First-principles data

Task: estimate the DFT-PBEsol result for a Zn5TiHf4(110) slab [P4/mmm] (6.8 Å slab).
Answer: E_surf 1.99 J m-2

Task: estimate the hybrid DFT (HSE06) result for a Pd2MgCa2(100) slab [Immm] (10.8 Å slab) (remark: doubtful: it includes the strain energy of another functional's geometry).
Answer: E_surf 0.89 J m-2

Task: estimate the DFT (r2SCAN) result for the (100) surface of Ti4MoN4 [I4/m] (13.2 Å film).
Answer: E_surf 2.42 J m-2

Task: estimate the HSE12s result for a RhZrMg(100) slab [P4/nmm] (13.0 Å slab) (remark: doubtful: it includes the strain energy of another functional's geometry).
Answer: E_surf 1.83 J m-2

Task: estimate the hybrid DFT (HSE06) result for an AgSc3Mg4(110) slab [P4/mmm] (12.3 Å slab) (remark: doubtful: it includes the strain energy of another functional's geometry).
Answer: E_surf 1.07 J m-2

Task: estimate the DFT-PBEsol result for the (11-20) surface of NaLuSe2 [R-3m] (10.0 Å film).
Answer: E_surf 0.81 J m-2

Task: estimate the r2SCAN+SOC result for a Ti3Zr3Ge2Si(10-10) slab [P-62m] (18.2 Å slab) (remark: doubtful: it includes the strain energy of another functional's geometry).
Answer: E_surf 2.25 J m-2

Q: What does PET-OMat-S (machine-learned potential) give for the (110) surface of ScPtSn [F-43m] (4.5 Å film)?
A: The E_surf is 1.12 J m-2.

Q: What does DFT-PBEsol give for a LaMg2As2(11-20) slab [P-3m1] (10.9 Å slab)?
A: The E_surf is 0.94 J m-2.

Task: estimate the DFT (r2SCAN) result for the (11-20) surface of Ta4AuSiC2 [P-6m2] (6.3 Å film).
Answer: E_surf 2.58 J m-2

Task: estimate the r2SCAN+D3(BJ) result for an AlZn3Y4(10-10) slab [R-3m] (7.2 Å slab).
Answer: E_surf 1.50 J m-2

Task: estimate the PET-OMat-S (machine-learned potential) result for an InAu3Y3Mg2(010) slab [Amm2] (13.0 Å slab).
Answer: E_surf 1.14 J m-2